Computed values

DD-PBE0 on HSE06 geometries gives a P-on-N substitution (P_{N}) in wurtzite GaN [P63mc, hexagonal] (charge +1, spin 1/2, about C1 symmetry, nucleus: Ga with 4 N at 1.92 to 1.97 Å, 4.98 Å from the atom with the most spin) (remark: the isotropic part lacks core polarization) a ⁶⁹Ga isotropic hyperfine coupling of -25.2 MHz and an anisotropic part (A∥ − a_iso)/2 of the ⁶⁹Ga hyperfine interaction of 4.41 MHz.